Computed values

Compound & System & Method & Shortest bond from adsorbate N to surface Ti [Å] \\
\hline
NH$_{3}$ on the clean Ti-terminated TiN(111) surface & adsorbed as the whole molecule, 1.08 per square nanometre & vdW-DF2 & 2.31 \\